First-principles data

Calculations on an O atom (bonded to 2 In and 2 Zn; 3.59 Å from the defect) at interstitial H (charge +1; as a hydroxyl; nearest metals Zn at 2.5 Å, In at 2.6 Å, In at 2.6 Å, In at 2.7 Å and In at 3.1 Å) in amorphous InZnO_x (In/Zn = 1/1) with HSE06 on r2SCAN geometries (remark: such values missed their lab check; a learned potential made the glass; includes a lasting rearrangement of the glass) yield a quadrupole coupling C_Q of ¹⁷O of 3.05 MHz. With r²SCAN, we obtain for an O atom (bonded to 2 In and 2 Zn; to 1 In and 2 Zn without the defect; 2.65 Å from the defect) at interstitial H (charge -1; as H on metal; nearest metals Zn at 1.7 Å, In at 1.9 Å, In at 2.3 Å, In at 3.1 Å and In at 3.4 Å) in amorphous InZnO_x (In/Zn = 5/1) (remark: such values missed their lab check; a learned potential made the glass; usually not the lowest form at this charge) a quadrupole coupling C_Q of ¹⁷O of 3.79 MHz and a field-gradient asymmetry η of 0.40. With PBEsol on HSE06 geometries, we obtain for Si on Zr's site next to Si on Zr's site in monoclinic ZrO2 (P21/c) (charge -1, spin 1/2, about C1 symmetry, nucleus: Zr with 7 O at 2.02 to 2.29 Å, 3.26 Å from the atom with the most spin) (remark: not checked against measurements; this charge is never the stable one) a quadrupole coupling eQVzz/h of ⁹¹Zr of 23.0 MHz. With r²SCAN, we obtain for the recoil ejection of Mo from the surface of monolayer of MoS2, then modified (S replaced by Cl: 1.4 per nm²) (kick along the outward normal to the Mo atom, which has 5 Mo-S and 1 Mo-Cl bonds to the surface and lies 1.77 Å below the highest atom, 1.40 nm² cell at 0 K) a mean length of its Mo-S bonds to the surface (before the kick) of 2.40 Å, a length of its Mo-Cl bond to the surface (before the kick) of 2.51 Å, a Bader charge of the kicked Mo (before the kick) of 1.11 e, a mean Bader charge of the Cl bonded to it (before the kick) of -0.50 e and a mean Bader charge of the S bonded to it (before the kick) of -0.56 e. Calculations on vacancy-mediated Li diffusion in Al₃Ni₂ (P3̄m1, no. 164) (substituting for Ni, as a complex with a vacant Ni site) with PBEsol on r2SCAN geometries (remark: not checked against measurements) yield a solute-vacancy binding energy (positive if they attract) of 0.06 eV. With r2SCAN+rVV10, we obtain for the band of the rock of CH2 bonded to Al and C (mixed with the Al-C stretch of CH2 bonded to Al and C; the lower in wavenumber of 2 such; one mode per cell) at the reacting site after the step O-H* + AlEt3 → O-AlEt2* + C2H6 on HfO₂(1̄11) (monoclinic, hydroxylated, terminal OH 2.3/nm², bridging OH 2.3/nm²) (in-plane cell area of 1.3 nm²) (remark: not checked against measurements; the product may have lower forms) an infrared intensity (per cell, field normal to the surface) of 0.6 km/mol. Calculations on the oxidation of the Si–Ge bond in SiGe (modeled by the cluster SiH₂(OH)-GeH₃) by H₂O₂ combined with HCl in aqueous solution (3 extra explicit H2O, preassociated etchant at 1 mol/L, multistep oxidation) with B3LYP-D4/C-PCM (remark: this method missed its lab check; ωB97M-V's barriers for Ge and SiGe are far above those from measured etch rates) yield a Gibbs energy rise at 25 °C (between the two points that set ωB97M-V's barrier) of 71.5 kJ/mol. With HSE06 on r2SCAN geometries, we obtain for an O vacancy holding one H (charge 0; as H on metal; the missing O was bonded to 1 In, 1 Ga and 2 Zn; nearest metals Zn at 2.0 Å, Zn at 2.0 Å, Ga at 2.5 Å, In at 2.6 Å and Ga at 3.3 Å) in amorphous InGaZnO4 (remark: not checked against measurements; a learned potential made the glass; this form is never the stable one in HSE06) a standard deviation of the whole ESR pattern from In, Ga and H hyperfine splittings of 350.4 mT, a standard deviation of the whole ESR pattern from In, Ga and H hyperfine splittings (without the nucleus that adds most) of 18.4 mT and a participation ratio of the spin (as a share of a cell of about 170 atoms) of 0.041. Calculations on the oxidation of the Ge–H bond in the SiGe cluster model GeH₂(SiH₃)–H by ClO⁻ in water (microsolvated by 3 additional waters, 1 mol/L etchant, concerted oxidation) with DLPNO-CCSD(T)/CBS//B3LYP-D4 plus ωB97M-V/SMD solvation (remark: this method missed its lab check; B3LYP-D4 and ωB97M-V disagree, so the saddle may be misplaced; only the oxidant's O transfer was searched, and its Cl transfer may be much faster; ωB97M-V's barriers for Ge and SiGe are far above those from measured etch rates) yield a Gibbs energy barrier at 25 °C (largest rise from the reactants or any minimum reached first) of 120.5 kJ/mol and a log10 of the Eyring rate per bond in s⁻¹ (25 °C, 1 mol/L of etchant) of -8.3. With r2SCAN+rVV10 with HSE06 band edges + a hydrogenic model with r2SCAN's band mass, we obtain for the point defect Au_Pb in clausthalite (PbSe) (under the most favourable growth conditions for the dopant, Δμ_Au = 0 eV and Δμ_Pb = -1.16 eV relative to the elemental phases) (remark: not checked against measurements) a formation energy with Fermi level at valence band top (charge 0) of 1.00 eV. Calculations on Ir segregant at the coincidence interface between Cu(111) and β-Si₃N₄(0001) (1 solute per 0.50 nm², 9:1 surface unit cell match, twist angle 0°, Si₃N₄ strain -0.3% and -0.3%) with RPBE (remark: the same calculation in r2SCAN missed its lab check; an idealized interface, with no sites tried inside the Si3N4; the conductor would break within itself first; the fracture surfaces are metastable; includes a transfer of charge that parted faces wouldn't have) yield a Rice-Wang change in the work of separation per solute atom (negative if embrittling) (solute on the Si3N4 fracture surface) of 1.82 eV. With r2SCAN+rVV10//rev-vdW-DF2, we obtain for the reaction SiH₃CH₃* → SiH₂CH₃* + H* on Ni-terminated δ-Ni₂Si(100) (axes b < a < c) precovered with 2.9 CH₂CHCH₂ per nm² (in-plane cell area 1.05 nm²) (remark: the same calculation in rev-vdW-DF2 missed its lab check on clean surfaces' barriers; the layer rearranges into a higher form than its reference, and a lower one may exist) an activation barrier from the adsorbed reactant of 0.00 eV, a reverse activation barrier from the separately adsorbed products of 0.19 eV, an energy of the transition state relative to the gas-phase reactant of -1.51 eV and an energy of the transition state less that on the clean surface, both relative to the gas of 0.37 eV.